When germanium diselenide in P-3m1 is calculated with vdW-DF3-opt2, the ρ_calc is 5.63 g cm⁻³, the energy relative to competing phases is 76 meV/atom and the total density of states (TDOS) at E_F is 0.35 per eV per atom. When GeSe2 (orthorhombic) is measured, the density is 4.345 g/cm³.
When CdTe₃Zn₂ in Cc is calculated with HSE06+D3, the formation energy is -0.51 eV atom⁻¹.
When Hf₄N₃ in R-3m is calculated with r²SCAN, the formation energy is -1.64 eV atom⁻¹.
We ran r²SCAN on Ni₇Pd₅ in C2/m and found that its formation energy is 0.06 eV atom⁻¹.
We ran r²SCAN on Lu₂Ni₂Zn in Immm and found that its ρ_calc is 10.29 g cm⁻³, its energy relative to competing phases is -19 meV/atom, its cohesive energy of the solid is 4.34 eV atom⁻¹ and its total density of states (TDOS) at E_F is 0.51 per eV per atom.
We ran PET-MAD, on structures that it relaxed and DFT didn't on the (100) surface of Mo6Fe3NiN2 in P21 (remark: on (100), N next to Fe and Mo, H to Fe) and found that its NH₃ dissociation barrier from the adsorbed state, with energies and relaxed structures from a machine-learned interatomic potential is 0.35 eV and its MLIP transition-state energy for NH₃ dissociation on MLIP-relaxed structures is -0.882 eV.
We ran RPBE against the same mixture relaxed again on C16 Zr2Ni in I4/mcm (compare: mixture) and found that its RPBE formation energy with respect to the mixture of competing phases is -13 meV/atom.
We ran HSE06 with spin-orbit coupling where it matters, averaged at 300 K, over all directions on InS₆Sc₃ in R3 and found that its average hole effective mass (HSE06) is 0.82 m0.
When a (10-17)-oriented surface of zeta-phase C₃Ta₄ is calculated with r²SCAN, the vacuum work function is 3.85 eV.
We ran r2SCAN+rVV10 on the neutral point defect V_La in GaLaTe₂ in Cmcm and found that its vacancy-induced change in total magnetic moment is 0.00 Bohr magnetons.
When NaGaO2 in R-3m is calculated with r²SCAN, the net spin moment is 0.00 μ_B/atom.
When Al₂InPd₃Y₃ in Amm2 is calculated with r2SCAN+rVV10, the shear modulus is 34 GPa and the tensile modulus is 92 GPa.
We ran GGA-PBEsol on NaSrFeF6 in P212121 and found that its formation energy is -2.90 eV atom⁻¹.
We ran r2SCAN+rVV10 on CoIn3Al8Sb12 in P1 and found that its formation energy is -0.15 eV atom⁻¹.
When a (10-13)-oriented surface of C14 Laves phase Au₂K in P6₃/mmc is calculated with r²SCAN, the vacuum work function is 2.96 eV.
We ran optB86b-vdW on As₂Ge₂Te₅ in P-3m1 and found that its computed E_g is 0.20 eV.
When a (0001)-oriented surface of Be₅Hf in P6/mmm is calculated with r²SCAN, the γ_surf is 2.67 J/m^2.
When Ga₂O₄Pb in Ama2 is calculated with r²SCAN, the equilibrium morphology flatness is 1.13 and the area-averaged γ of the equilibrium crystal shape (ECS) is 0.97 J/m^2.
We ran r²SCAN on Ca3InN3 in P63/m and found that its ρ_calc is 3.82 g cm⁻³, its energy relative to competing phases is 76 meV/atom and its cohesive energy of the solid is 4.02 eV atom⁻¹.
We ran r2SCAN+rVV10 on MnP-type nickel monosilicide and found that its crystal elongation from the Wulff construction is 1.07, its equilibrium morphology flatness is 1.06, its surface area fraction of the dominant form on the equilibrium crystal shape is 24 %, its area-averaged γ of the equilibrium crystal shape (ECS) is 2.13 J/m^2, its 5 nm particle formation energy is -0.291 eV atom⁻¹ and its sphericity Ψ of the equilibrium particle shape is 0.96.
When BaNNb₃O₇ in Cm is calculated with HSE, the V/N is 14.8 Å³/atom.
When a dilute solid solution of copper in B₃Co₁₀Ge in Fm-3m is calculated with r²SCAN, the enthalpy of dissolution per Cu atom is 0.41 eV, the enthalpy of dissolution per Cu atom at saturation is 0.41 eV, the Cu impurity relaxation volume Ω_rel is 1.2 Å³ and the heat of solution at saturation minus that from the element is 0.00 eV.
We ran r2SCAN+rVV10 on As₄Rb₂SiZn₃ in C222 and found that its net spin moment is 0.00 μ_B/atom.
We ran r2SCAN, against HSE06's band edges on interstitial Na in rhombohedral BiAlO3 in R3c and found that its defect donor level below the conduction band edge is 0.33 eV, its acceptor transition level relative to the valence band maximum is 3.81 eV and its energy separation between the deepest defect level and the nearest band edge is 0.33 eV.
When the (110) surface of zinc-blende BePo in F-43m is calculated with r²SCAN, the ionization potential is 4.91 eV.
When scandium tantalate in C2/m is calculated with G0W0 from r2SCAN (with r2SCAN's spin-orbit coupling added), the computed direct QP gap (G₀W₀+SOC) is 6.38 eV and the computed minimum direct gap minus fundamental gap from G0W0 with spin-orbit coupling is 0.00 eV.
When AsBi₂Te in R-3m is calculated with r2SCAN+rVV10, the B_0 is 62 GPa.
When the (22-1) surface of Zn16HfTi7O32 in C2/m is calculated with r²SCAN, the γ_surf is 1.04 J/m^2.
When Zr on Nb's site in NbSe2Br2 in P-1 is calculated with r2SCAN+rVV10, against HSE06's band edges, the energy separation between the deepest defect level and the nearest band edge is 0.50 eV, the defect donor level below the conduction band edge is 1.66 eV, the acceptor transition level relative to the valence band maximum is 1.35 eV, the classical carrier capture barrier ΔE_b is 1.15 eV and the peak position of the acceptor luminescence band is 1.09 eV.
We ran r2SCAN+rVV10 on Sr6Cd2O in P21/c (remark: the magnetic order is undecided) and found that its net spin moment is 0.01 μ_B/atom.
When BK₂NaP₂ in C2/m is calculated with r²SCAN, the net spin moment is 0.00 μ_B/atom.
We ran r²SCAN on a (0 1 0)-oriented surface of InIrMg in Pmmm and found that its γ_surf is 1.13 J/m^2.